First-principles data

silanol-terminated SiO2 (α-cristobalite, (101) face) with 4.9 single ≡Si–OH sites per nm², N atom (in C2H6NSi; bonded to 2 C and Si; accepting an H bond from O) of the adsorbed product of the step O-SiH(NMe2)2* → O-SiH(NMeCH2)* + HNMe2 (earlier: SiH(NMe2)3 binds at O-H and loses NMe2 as HNMe2), surface coverage 0.61 nm⁻²
functional: r2SCAN+rVV10
remark: the product may have lower forms
shortest N–C bond length: 1.46 angstrom
max. N-C bond distance: 1.53 angstrom
d(N–Si): 1.72 angstrom
H···A hydrogen-bond length (accepted from O): 1.57 angstrom
height above the topmost non-hydrogen atom of the adsorbate-free surface: 1.4 angstrom